{"formula": "CsLi2Cl3", "sg": "Pbcn", "xc": "r2SCAN+rVV10", "minimum Li–Cl interatomic distance [Å]": 2.30, "minimum Cs–Cl interatomic distance [Å]": 3.51}
{"formula": "YMoO₃", "sg": "#62", "xc": "r2SCAN+U", "minimum Mo–O interatomic distance [Å]": 2.11, "minimum Y–O interatomic distance [Å]": 2.22}
{"formula": "Ca₂LaSbO₆", "sg": "#14", "xc": "DFT-r2SCAN", "minimum Sb–O interatomic distance [Å]": 1.98, "minimum Ca–O interatomic distance [Å]": 2.33, "minimum La–O interatomic distance [Å]": 2.33}
{"formula": "Ca₂BiVO₆", "sg": "#36", "xc": "DFT-r2SCAN", "minimum V–O interatomic distance [Å]": 1.71, "minimum Bi–O interatomic distance [Å]": 2.20, "minimum Ca–O interatomic distance [Å]": 2.29}
{"formula": "Ti₁₅VO₂₄", "sg": "#1", "xc": "r2SCAN+U", "minimum Ti–O interatomic distance [Å]": 1.89, "minimum V–O interatomic distance [Å]": 2.09}
{"formula": "Ca₅Ir₂", "sg": "#15", "xc": "DFT-r2SCAN", "minimum Ca–Ir interatomic distance [Å]": 2.84}
{"formula": "CoFeO(PO4)", "sg": "Pnma", "xc": "r2SCAN+U", "minimum P–O interatomic distance [Å]": 1.52, "minimum Fe–O interatomic distance [Å]": 1.89, "minimum Co–O interatomic distance [Å]": 2.06}
{"formula": "ZrCl₄", "sg": "#13", "xc": "r2SCAN+rVV10", "minimum Zr–Cl interatomic distance [Å]": 2.32}
{"formula": "GaZr₄N₃", "sg": "#194", "xc": "DFT-r2SCAN", "minimum Zr–N interatomic distance [Å]": 2.27, "minimum Ga–Zr interatomic distance [Å]": 2.92}
{"formula": "LiNO2·H2O", "sg": "P21/c", "xc": "r2SCAN+rVV10", "minimum H–O interatomic distance [Å]": 0.99, "minimum N–O interatomic distance [Å]": 1.25, "minimum Li–O interatomic distance [Å]": 1.97}
{"formula": "Ba3ZnO4", "sg": "R-3c", "xc": "DFT-r2SCAN", "minimum Zn–O interatomic distance [Å]": 1.88, "minimum Ba–O interatomic distance [Å]": 2.76}
{"formula": "PtVO₄", "sg": "#109", "xc": "DFT-r2SCAN", "minimum V–O interatomic distance [Å]": 1.92, "minimum Pt–O interatomic distance [Å]": 1.98}
{"formula": "La₂GeRuO₈", "sg": "#5", "xc": "DFT-r2SCAN", "minimum Ge–O interatomic distance [Å]": 1.76, "minimum Ru–O interatomic distance [Å]": 1.80, "minimum La–O interatomic distance [Å]": 2.38}
{"formula": "Pb5ZrTi4O15", "sg": "Cmm2", "xc": "DFT-r2SCAN", "minimum Ti–O interatomic distance [Å]": 1.74, "minimum Zr–O interatomic distance [Å]": 1.97, "minimum Pb–O interatomic distance [Å]": 2.47}
{"formula": "HgCd₂SeS₂", "sg": "#36", "xc": "r2SCAN+rVV10", "minimum Cd–S interatomic distance [Å]": 2.53, "minimum Hg–S interatomic distance [Å]": 2.56, "minimum Cd–Se interatomic distance [Å]": 2.64}
{"formula": "ThAgPO", "sg": "#129", "xc": "DFT-r2SCAN", "minimum Th–O interatomic distance [Å]": 2.40, "minimum Ag–P interatomic distance [Å]": 2.67}
{"formula": "In₂(CN₂)₃", "sg": "#167", "xc": "DFT-r2SCAN", "minimum C–N interatomic distance [Å]": 1.22, "minimum In–N interatomic distance [Å]": 2.21}
{"formula": "Cd₂SeS", "sg": "#115", "xc": "r2SCAN+rVV10", "minimum Cd–S interatomic distance [Å]": 2.55, "minimum Cd–Se interatomic distance [Å]": 2.63}
{"formula": "FeB-type HfSi", "sg": "#62", "xc": "DFT-r2SCAN", "NN Si–Si separation [Å]": 2.45, "minimum Hf–Si interatomic distance [Å]": 2.70}
{"formula": "Ag3ZrF7", "sg": "Cm", "xc": "DFT-r2SCAN", "minimum Zr–F interatomic distance [Å]": 2.04, "minimum Ag–F interatomic distance [Å]": 2.27}
{"formula": "Ba2YbTaO6", "sg": "Fm-3m", "xc": "DFT-r2SCAN", "minimum Ta–O interatomic distance [Å]": 1.99, "minimum Yb–O interatomic distance [Å]": 2.21, "minimum Ba–O interatomic distance [Å]": 2.97}
{"formula": "AlGeTe", "sg": "#166", "xc": "r2SCAN+rVV10", "minimum Al–Ge interatomic distance [Å]": 2.45, "minimum Al–Te interatomic distance [Å]": 2.66}
{"formula": "NiMnTeO6", "sg": "P42nm", "xc": "r2SCAN+U", "minimum Mn–O interatomic distance [Å]": 1.91, "minimum Te–O interatomic distance [Å]": 1.93, "minimum Ni–O interatomic distance [Å]": 2.01}
{"formula": "Ca₂Ag₃TaO₆", "sg": "#12", "xc": "DFT-r2SCAN", "minimum Ta–O interatomic distance [Å]": 2.00, "minimum Ag–O interatomic distance [Å]": 2.06, "minimum Ca–O interatomic distance [Å]": 2.33}